Computed values

| crystal | system | method | remark | result |
|---|---|---|---|---|
| Gd-doped polar orthorhombic ZrO<sub>2</sub> (Pca2₁) with Gd on 6.25% of cation sites and charge-compensating vacancies on 1.56% of O sites | Zr<sub>30</sub>Gd<sub>2</sub>O<sub>63</sub> SQS (one configuration), (001) film strained biaxially by -3%, collective polarization reversal, o-t-o path | r²SCAN | not checked against measurements | energy barrier for polarization reversal 32.3 meV per formula unit; end-point energy difference of the switching path (final minus initial) at fixed dopant arrangement 22.1 meV per formula unit; spontaneous polarization P<sub>s</sub> (half the switched charge along c) 53.8 μC/cm² |
| polar orthorhombic (Pca21) ZrO<sub>2</sub> with Si on 6.25% of the cation sites | (111)-oriented film at 0% epitaxial strain, biaxial, one Zr<sub>30</sub>Si<sub>2</sub>O<sub>64</sub> special quasirandom structure, uniform switching through the Pbcm phase, oxygen ions passing through the cation planes | r2SCAN+rVV10 | not checked against measurements | energy barrier for polarization reversal 172.3 meV per formula unit; end-point energy difference of the switching path (final minus initial) at fixed dopant arrangement 0.2 meV per formula unit; spontaneous polarization P<sub>s</sub> (half the switched charge along c) 79.6 μC/cm²; out-of-plane spontaneous polarization 46.5 μC/cm² |
| wurtzite AlN with Sc on 8.33% of the cation sites | stress-free, one quasi-random Al44Sc4N48 cell, uniform polarization reversal through the layered hexagonal structure | r²SCAN | not checked against measurements | energy barrier for polarization reversal 191.7 meV per formula unit; end-point energy difference of the switching path (final minus initial) at fixed dopant arrangement 0.0 meV per formula unit |
| polar orthorhombic (Pca21) HfO2 with Ca on 3.12% of the cation sites and compensating vacancies on 1.56% of the O sites | (001) film at -1% biaxial strain, one quasi-random Hf31CaO63 cell, uniform polarization reversal through the tetragonal structure | DFT-LDA | not checked against measurements | energy barrier for polarization reversal 60.9 meV per formula unit; end-point energy difference of the switching path (final minus initial) at fixed dopant arrangement 18.1 meV per formula unit; spontaneous polarization P<sub>s</sub> (half the switched charge along c) 54.6 μC/cm² |
| Y-doped wurtzite Al<sub>0.67</sub>Sc<sub>0.33</sub>N with Y on 12.5% of cation sites | stress-free, single Al<sub>26</sub>Sc<sub>16</sub>Y<sub>6</sub>N<sub>48</sub> special quasirandom structure, collective polarization reversal through the hexagonal-BN-like intermediate | DFT-LDA | not checked against measurements | energy barrier for polarization reversal 54.9 meV per formula unit; end-point energy difference of the switching path (final minus initial) at fixed dopant arrangement 8.0 meV per formula unit |
| Cr-doped wurtzite AlN with Cr on 25% of cation sites | stress-free, single Al<sub>36</sub>Cr<sub>12</sub>N<sub>48</sub> special quasirandom structure, collective polarization reversal through the hexagonal-BN-like intermediate | HSE06 on r2SCAN+rVV10 geometries | not checked against measurements; a structure has almost no gap, so the k-mesh may be too coarse; an electronic state is unsure | energy barrier for polarization reversal 58.3 meV per formula unit |
| Mg-doped polar orthorhombic Hf<sub>0.5</sub>Zr<sub>0.5</sub>O<sub>2</sub> (Pca2₁) with Mg on 6.25% of cation sites and charge-compensating vacancies on 3.12% of O sites | zero stress, single Hf<sub>15</sub>Zr<sub>15</sub>Mg<sub>2</sub>O<sub>62</sub> SQS, homogeneous polarization switching via Pbcm, O ions crossing the cation planes | GGA-PBEsol | not checked against measurements | energy barrier for polarization reversal 155.4 meV per formula unit; end-point energy difference of the switching path (final minus initial) at fixed dopant arrangement 17.3 meV per formula unit; spontaneous polarization P<sub>s</sub> (half the switched charge along c) 68.9 μC/cm² |
| La- and Nb-codoped o-HfO<sub>2</sub> (Pca2₁), La at 6.25% and Nb at 6.25% of the cation sublattice | zero stress, single Hf<sub>28</sub>La<sub>2</sub>Nb<sub>2</sub>O<sub>64</sub> SQS, homogeneous polarization switching via Pbcm, O ions crossing the cation planes | r²SCAN | not checked against measurements | energy barrier for polarization reversal 158.6 meV per formula unit; end-point energy difference of the switching path (final minus initial) at fixed dopant arrangement 2.5 meV per formula unit; spontaneous polarization P<sub>s</sub> (half the switched charge along c) 69.7 μC/cm² |
| Al,Ti-codoped polar orthorhombic (Pca2_1) ZrO<sub>2</sub> with Al on 12.5% and Ti on 6.25% of the cation sites and compensating vacancies on 3.12% of the O sites | zero stress, single Zr<sub>26</sub>Al<sub>4</sub>Ti<sub>2</sub>O<sub>62</sub> SQS, lowest-energy unconstrained switching path found, 32 f.u. reversed | HSE06 on r2SCAN+rVV10 geometries | not checked against measurements | energy barrier for polarization reversal 10.4 meV per formula unit |
| ferroelectric orthorhombic (Pca2_1) Hf<sub>0.25</sub>Zr<sub>0.75</sub>O<sub>2</sub> with 4.69% uncompensated oxygen vacancies (per O site) | zero stress, single Zr<sub>24</sub>Hf<sub>8</sub>O<sub>61</sub> SQS, homogeneous polarization switching via Pbcm, O ions crossing the cation planes | GGA-PBEsol | not checked against measurements | energy barrier for polarization reversal 110.4 meV per formula unit; end-point energy difference of the switching path (final minus initial) at fixed dopant arrangement 3.1 meV per formula unit; spontaneous polarization P<sub>s</sub> (half the switched charge along c) 63.4 μC/cm² |
| Ca/V co-substituted wurtzite AlN with cation-site fractions of 16.7% Ca and 8.33% V | zero stress, single Al<sub>36</sub>Ca<sub>8</sub>V<sub>4</sub>N<sub>48</sub> SQS, lowest-energy unconstrained switching path found, 48 f.u. reversed | DFT-LDA | not checked against measurements | energy barrier for polarization reversal 72.1 meV per formula unit |
| ferroelectric orthorhombic (Pca2_1) HfO<sub>2</sub> with 1.56% uncompensated oxygen vacancies (per O site) | (001) film at +2% biaxial strain, Hf32O63 cell, lowest unconstrained path found for polarization reversal in 32 formula units | GGA-PBEsol | not checked against measurements; the path passes a structure below both polar states; the saddle is unconfirmed; its saddle is one of uniform reversal; a path that begins at a vacancy wasn't tried | energy barrier for polarization reversal 27.5 meV per formula unit |